Within r2SCAN, melt-quenched amorphous Si₀.₄₅Mg₀.₂₉Al₀.₁₇B₀.₀₉O₁.₀₅₃N₀.₃₅₁ (remark: a learned potential made the glass) is found to have a static dielectric constant ε0 of 7.37.
Within r2SCAN, amorphous La50Nb37Ta13 oxide (remark: a learned potential made the glass) is found to have a static dielectric constant ε0 of 23.3.
amorphous Si53Mg30Al17 oxide was studied in r2SCAN (remark: a learned potential made the glass), where its static dielectric constant ε0 equals 6.59.
Within r2SCAN, melt-quenched amorphous 28.2Bi₂O₃–46.2PbO–25.6BaO (mol%) (remark: a learned potential made the glass) is found to have a static dielectric constant ε0 of 15.9.